Crystal	Space group	Case	Method	Density of electronic states g(E) within roughly 0.4 eV on either side of the Fermi level [states/eV per atom]
HfZrCTe	P-3m1	Ta substituting for Hf, 1 in 8	DFT-PBEsol	0.279
Sr2Pt4AlGe3	P-4m2	-	DFT (LDA)	0.537